Calculated properties

transition-state theory on HSE06-D3(BJ)//r2SCAN+rVV10 predicts that the etch step (*N)HfF3 + HCl(g) → *NH + HfClF3(g) (HCl breaking the last Hf-N back bond; once the site has reacted with 2 HF; Hf in place of the reacting Si atom; the site also has a dative bond to *NH2) on β-Si3N4(0001) with 6.0 NH2 and 6.0 NH per nm² (1.50 nm² cell) (remark: r2SCAN+rVV10 missed its lab check on barriers; a higher saddle may lie on the way) has a log10(rate/s⁻¹) per free site, from the gas at 1 Torr and 250 °C of -4.8, a log10(rate/s⁻¹) per free site, from the gas at 1 Torr and 600 °C of -2.1, a log10 k_ads→TS (s⁻¹) at 25 °C, adsorbed state as reactant of -15.6, a log10 k_ads→TS (s⁻¹) at 250 °C, adsorbed state as reactant of -3.5 and a log10 k_ads→TS (s⁻¹) at 600 °C, adsorbed state as reactant of 3.0.
transition-state theory on r2SCAN+rVV10 predicts that the ligand transfer F* + HI → I* + HF, which hands I to a top Si atom (originally bonded to 3 O and 1 F) on F-covered amorphous SiO2 (4.1 F atoms/nm²) (simulation cell with a 1.45 nm² cross-section parallel to the surface) (remark: this method missed its lab check on barriers; one patch of a glass that a learned potential made; the surface is metastable, as it has a lower form) has a log10(rate/s⁻¹) per free site, from the gas at 1 Torr and 150 °C of -17.8, a log10(rate/s⁻¹) per free site, from the gas at 1 Torr and 250 °C of -14.0, a log10(rate/s⁻¹) per free site, from the gas at 1 Torr and 350 °C of -11.3, a log10 k_ads→TS (s⁻¹) at 150 °C, adsorbed state as reactant of -11.3, a log10 k_ads→TS (s⁻¹) at 250 °C, adsorbed state as reactant of -6.9 and a log10 k_ads→TS (s⁻¹) at 350 °C, adsorbed state as reactant of -3.9.
transition-state theory on rev-vdW-DF2//r2SCAN+rVV10 gives the etch step F2(g) → F (on a further Ge) + F (on a further H), with the surface's Ge-Ge and Ge-H parted, which frees HF, with the surface's Ge-Ge formed (the first reaction of F2 near the Ge-Ge back bond of (*Ge)(*GeH)GeF2; once the site has reacted with 1 HF) on Ge(110):H (1 H per top Ge) (computational cell spanning 1.36 nm² in the surface plane) (remark: r2SCAN+rVV10 missed its lab check on barriers; another bond may react more easily; the saddle may be that of another motion) a log10(r/s⁻¹) for barrier crossing per vacant site from the gas at 1 Torr and 250 °C of 4.9 and a log10(r/s⁻¹) for barrier crossing per vacant site from the gas at 1 Torr and 600 °C of 4.7.
transition-state theory on HSE06-D3(BJ)//r2SCAN+rVV10 predicts that the etch step (*N)(*O)2Si(OH) + H2O(g) → (*N)(*O)Si(OH)2 + *OH (H2O breaking the Si-O back bond) on a-Si2N2O slab carrying 1.7 NH2, 3.4 OH and 3.4 NH per nm² of surface (reacting Si initially has nearest neighbors O at 1.62, 1.63 and 1.63 Å and N at 1.71 Å and loses its bond to the one at 1.63 Å, 1.18 nm² cell) (remark: r2SCAN+rVV10 missed its lab check on barriers; a higher saddle may lie on the way; its edge-sharing tetrahedra may be unusually reactive; one patch of a glass that a learned potential made; one site of one small amorphous model; the surface is metastable, as it has a lower form) has a log10(r/s⁻¹) for barrier crossing per vacant site from the gas at 1 Torr and 250 °C of -6.3, a log10(r/s⁻¹) for barrier crossing per vacant site from the gas at 1 Torr and 600 °C of -3.0, a log10 of the elementary-step rate constant in s⁻¹ from the adsorbed state at T = 25 °C of -15.7, a log10 of the elementary-step rate constant in s⁻¹ from the adsorbed state at T = 250 °C of -3.4 and a log10 of the elementary-step rate constant in s⁻¹ from the adsorbed state at T = 600 °C of 3.2.